Calculated properties

| Formula | Space group | Case | Method | Remark | Result |
|---|---|---|---|---|---|
| (0001)-oriented rhombohedral Cu3Ni2Co2 surface | R-3m | 14.3 Å slab | GGA-PBEsol | - | electronic DOS in a window of about ±0.2 eV centered on the Fermi energy 1.016 states/eV per atom; electron spin polarization in an energy window around EF -68.61 %; largest local spin magnetic moment μ_spin 1.696 μB |
| tetragonal Al2Ag2Sr | P4/nmm | - | SG4 | - | electronic DOS in a window of about ±0.2 eV centered on the Fermi energy 0.496 states/eV per atom |
| (100)-oriented tetragonal Ru2YbSi2 surface | I4/mmm | 6.2 Å slab | HSE06 | doubtful | electronic DOS in a window of about ±0.2 eV centered on the Fermi energy 0.399 states/eV per atom |
| Y3PdCu2 | P4/mmm | (101) surface, 9.8 Å film | HSE06 | - | electronic DOS in a window of about ±0.2 eV centered on the Fermi energy 0.723 states/eV per atom |